Computed values

Q: What does MACE-MPA-0 (machine-learned potential) give for CoPt2Cu (space group P2/m)?
A: The volume is 13.9 Å³ per atom.

Q: What does MACE-MPA-0 (machine-learned potential) give for ordered In0.5Ga0.5AlS3 (space group R3)?
A: The volume is 19.1 Å³ per atom.